First-principles data

r2SCAN gives MgCo₆AsP₃ [No. 38] a states at the Fermi level of 0.40 per eV per atom.
r2SCAN predicts that Ba₃Ag₂Ga₉ intermetallic [No. 71] has a states at the Fermi level of 0.30 per eV per atom.